## initially bare bixbyite In2O3(111), after adsorbing 6.8 HCl per nm², 1.78 nm² cell
r2SCAN+rVV10 results
remark: a rebuilt layer, which a real surface needn't reach
mean H-O bond length (added H bonded to 1 O): 0.981 Å

## bare AlN(10-10), ordered monolayer of the carboxylic acid C5H10O2 (R-COOH → RCOO* + H*, R = butyl, H* on a surface anion), 3.24 molecules per nm², 1 per cell
rev-vdW-DF2 results
remark: this kind of calculation missed its lab check; such tilts were far too large
tilt of the tails from the surface normal: 60 degrees

## otherwise hydrogen-terminated Si(001) 2x1 surface with rebonded SB-type steps, reaction GeCl4(g) → GeCl3* + Cl* (dissociative adsorption) at the two atoms of the upper terrace's last dimer (bare Si and bare Si), 4.73 nm² simulation cell
transition-state theory on r2SCAN+rVV10 results
remark: this method missed its lab check on barriers
log10 of the rate constant of crossing the barrier in s⁻¹ (from the adsorbed state, 800 °C): 11.3
log10 of the rate constant of crossing the barrier in s⁻¹ (from the adsorbed state, 1000 °C): 11.4

## HfSiO4 in I41/amd, La on Hf's site next to Ti on Hf's site, charge +1, spin 1, about C1 symmetry, nucleus: Si with 4 O at 1.60 to 1.64 Å, 1.64 Å from the atom with the most spin
HSE06 results
remark: the isotropic part lacks core polarization
principal ²⁹Si hyperfine value (smallest in size): 12.3 MHz
principal ²⁹Si hyperfine value (middle in size): 13.8 MHz
principal ²⁹Si hyperfine value (largest in size): 14.1 MHz

## dimerized Ge(100)-(2×1) with one terminal Ge-Br bond per dimer atom, etch step (*Ge)2(*GeBr)GeBr + H(g) → (*Ge)(*GeBr)GeHBr + *Ge• (H• breaking the Ge-Ge back bond), lateral cell size: 1.28 nm²
r2SCAN+rVV10 results
remark: this method missed its lab check on barriers; for an etchant aimed at that atom, though a free one may go elsewhere; no saddle was found; semilocal DFT tends to lower or remove radicals' barriers; the barrier from the intact adsorbed state is unknown
activation barrier (from the start of the path): 0.00 eV

## amorphous Al2O3 on an amorphous InGa3Zn2O8 substrate, O atom (bonded to 3 Al at 1.77 to 2.01 Å; 4.1 Å from the defect's centre; 4.1 Å into the amorphous Al2O3 from the other interface) at an O vacancy (charge +2; 5.2 Å into the amorphous Al2O3 from the interface) in a stack
PBEsol ΔSCF on HSE06 geometries results
remark: atoms' shifts narrowly missed their lab check; one small model of the interface
core-level O 1s binding-energy shift (relative to the mean line inside the amorphous Al2O3 without the defect): 0.43 eV
initial-state part of the O 1s shift (relative to the mean line inside the amorphous Al2O3 without the defect): 0.69 eV
final-state (screening) part of the O 1s shift (relative to the mean line inside the amorphous Al2O3 without the defect): -0.26 eV

## bare Ni(111), ordered monolayer of the alkyne C14H26 (R-C≡CH → RCC* + ½ H2, R = dodecyl), 3.85 molecules per nm², 1 per cell
rev-vdW-DF2 results
number of gauche bonds in the tails: 0 per cell
mean number of bonds to the surface: 5 per molecule
mean bond length from the molecule's C to the surface's Ni: 1.93 Å

## amorphous oxide of In and Zn in the atomic ratio 1:5, Zn atom (bonded to 4 O at 1.96 to 2.01 Å), quenched sample no. 6, free of defects
LAK on r2SCAN geometries results
remark: such values missed their lab check; a learned potential made the glass
quadrupole coupling C_Q of ⁶⁷Zn: 14.5 MHz

## H3O⁺-assisted Si–O bond cleavage by H3PO4 in the low-k organosilicate cluster model Si(CH3)2(OH)-OSiH3 in aqueous solution, direct mechanism with no adduct intermediate, 3 additional explicit waters, preformed etchant complex at 1 mol/L
r2SCAN-D4/SMD//B3LYP-D4 results
remark: this method missed its lab check; the change with temperature is unreliable
log10 of the Eyring rate per bond in s⁻¹ (80 °C, 1 mol/L of preassociated etchant): -1.5
log10 of the Eyring rate per bond in s⁻¹ (160 °C, 1 mol/L of preassociated etchant): -0.9

## Ru2Al3 in I4/mmm, V_Ru–B complex, B coordination: 4 Ru + 1 Al, one Al shifted from Al site to Ru site, includes vacancy creation, B source: B2H6 (H2 evolved), reference for removed Ru: pure element
r²SCAN results
remark: not checked against measurements
solution energy (without zero-point energy): 2.49 eV
solution energy (with zero-point energy): 2.14 eV

## non-crystalline In–Ga–Zn oxide with [In]:[Ga]:[Zn] = 3:2:1, Ga atom (bonded to 4 O; 3.77 Å from the defect) at an O vacancy holding one H (charge +1; as H on metal; the missing O was bonded to 2 In and 1 Ga; nearest metals Ga at 1.8 Å, In at 2.2 Å, In at 2.3 Å, In at 3.6 Å and Ga at 3.7 Å)
LAK on r2SCAN geometries results
remark: such values missed their lab check; a learned potential made the glass
quadrupole coupling C_Q of ⁷¹Ga: 6.2 MHz

## Mg-decorated Σ5 (210)[001] symmetric tilt GB in face-centred cubic Al, on Al sites, solute coverage 5.61 atoms/nm²
LAK + Landauer transport results
remark: the same calculation in r2SCAN missed its lab check on pure metals' clean boundaries; may not be converged
specific resistance added to the clean boundary's: 0.28 fΩ m²
specific resistance: 0.730 fΩ m²
mean electron reflection probability: 50.3 %
Landauer conductance per area: 0.6886 ×10¹⁵ S/m²

## reaction Hf(NH2)CpCl* → HfCpCl* + NH2* on Hf/N-terminated HfN(100)
r2SCAN+rVV10//rev-vdW-DF2 results
remark: the same calculation in rev-vdW-DF2 missed its lab check
activation barrier from the adsorbed reactant: 1.00 eV

## La2O3(0001) (hexagonal, hydroxylated, 10.0 OH/nm²), O atom (in C5H7O2; bonded to C, and to La of the surface) of reacted acetylacetone (enol) (split into C5H7O2 (on La) and H (on O)), coverage = 0.83/nm2
PBEsol ΔSCF on r2SCAN+rVV10 geometries results
remark: its lab check passed, but had no case like this; one of several forms of this termination; the surface is metastable, as it has a lower form; other products may be lower; a little less sure, as it converged slowly
core-level O 1s binding energy (from the vacuum level of the adsorbate-free surface, calibrated to one measured line): 535.13 eV

## the reaction 2 WOCl4(g) + 3 HCHO(g) → W(s) + WO2Cl2(g) + 3 CO(g) + 6 HCl(g)
ωB97M(2) with measured sublimation enthalpies results
remark: the same calculation in ωB97M-V missed its lab check
reaction enthalpy at 298 K: 1.18 eV

## non-crystalline InGaZnO4 carrying 6.9 OH per nm² of surface, N atom (in C12H33N4Zr; bonded to 2 C and Zr; one of 2 alike) of reacted Zr(NEtMe)4 (turned into C12H33N4Zr (with H from the slab, on Ga and O)), coverage = 0.43/nm2
r2SCAN+rVV10 results
remark: one small patch, and a learned potential made the glass; the surface is metastable, as it has a lower form; other products may be lower
shortest bond length N-C: 1.45 Å
longest bond length N-C: 1.46 Å
bond length N-Zr: 2.11 Å
height above the adsorbate-free surface's top heavy atom: 2.3 Å

## Nb(CH3)3Cl2 + CH3OH → Nb(CH3O)(CH3)2Cl2 + CH4 protolysis transition state in the gas phase, on the singlet potential energy surface
ωB97X-D3(BJ) results
Nb-C distance (breaking bond): 2.39 Å
Nb-C Mayer bond order (breaking bond): 0.73
H-O distance (breaking bond): 1.16 Å
H-O Mayer bond order (breaking bond): 0.48
Nb-O distance (forming bond): 2.10 Å
Nb-O Mayer bond order (forming bond): 0.51

## monoclinic zirconium dioxide, Ni substitutional on Zr, spin-polarized, total moment 2 μB at charge state 0 and 1 μB at charge state -1
HSE06 results
remark: the same atoms are lower as another defect; such values missed their lab check
effective phonon energy (charge 0, along the 0/-1 configuration coordinate): 34 meV
relaxation energy (charge -1, from the geometry of charge 0): 1.34 eV
Huang Rhys factor (charge -1, from the geometry of charge 0): 31
effective phonon energy (charge -1, along the 0/-1 configuration coordinate): 38 meV
emission width at 0 K (electron capture at charge 0): 0.56 eV

## Si (Fd-3m) with O on 3.12% of the Si sites (1.5×10²¹ cm⁻³), periodic array of neutral dopants, at the undoped r2SCAN lattice, site symmetry mm2, no spin-orbit coupling
LAK on r2SCAN geometries results
remark: not checked against measurements; the host is distorted throughout the cell
shift on doping of the lowest level into which the valence band edge splits: -0.299 eV
spectral weight of the lowest level into which the valence band edge splits: 43 %
shift on doping of the second-lowest level into which the valence band edge splits: 0.144 eV
spectral weight of the second-lowest level into which the valence band edge splits: 29 %
shift on doping of the third-lowest level into which the valence band edge splits: 1.171 eV
spectral weight of the third-lowest level into which the valence band edge splits: 12 %

## diffusion of the pair of substitutional Mn and a vacancy on Al sites along the Σ5 (310)[001] symmetric tilt grain boundary in L12 Al3Sc
RPBE results
remark: not checked against measurements
segregation energy from the same defect in bulk Al3Sc (negative if bound): -2.04 eV

## F_i defect in amorphous Ga-Zn oxide, cation ratio Ga:Zn = 5:1, charge -1, as a fluoride ion, with F bonded to Ga at 2.09 Å, Ga at 2.10 Å, Ga at 2.23 Å, Ga at 2.30 Å
r²SCAN results
remark: a learned potential made the glass
highest harmonic wavenumber of the defect's atoms, with the host held: 402 cm-1
Bader charge of that F: -0.82 e

## gas-phase silylation Cu(P(CH3)3)(acac) + Si2H6 → Cu(P(CH3)3)(SiH3) + SiH3OC(CH3)(CHC(CH3)(O)), acac: acetylacetonate
transition-state theory with Eckart tunneling on PBE0-D3(BJ)//ωB97X-D3(BJ) results
remark: not checked against measurements
log10 of the rate constant in cm³ molecule⁻¹ s⁻¹ (100 °C, high-pressure limit): -25.2
log10 of the rate constant in cm³ molecule⁻¹ s⁻¹ (200 °C, high-pressure limit): -23.2
log10 of the rate constant in cm³ molecule⁻¹ s⁻¹ (300 °C, high-pressure limit): -21.9
log10 of the rate constant in cm³ molecule⁻¹ s⁻¹ (400 °C, high-pressure limit): -20.9

## In2O3 (Ia-3) with F on 1.04% of the O sites (4.8×10²⁰ cm⁻³), periodic array of neutral dopants, at the undoped r2SCAN lattice, no spin-orbit coupling
r²SCAN results
remark: not checked against measurements
Fermi level above the conduction band edge (undoped host with as many electrons in jellium): 0.846 eV

## H/Si0.5Ge0.5(100)-(2×1) at a coverage of 1 H per dimer atom, recoil ejection of Si from the surface, kick along the outward normal to the Si atom, which has 3 Si-Ge and 1 Si-Si bonds to the surface and lies 2.69 Å below the highest atom, 1.22 nm² cell at 0 K, one trajectory after a recoil of 11.6 eV
r2SCAN molecular dynamics results
rise of the Si (at 56.05 fs): 3.55 Å
rise of the Si (at 68.57 fs): 4.07 Å
rise of the Si (at 81.77 fs): 4.53 Å
rise of the Si (at 99.37 fs): 5.05 Å
rise of the Si (at 119.17 fs): 5.52 Å
rise of the Si (at 145.57 fs): 6.03 Å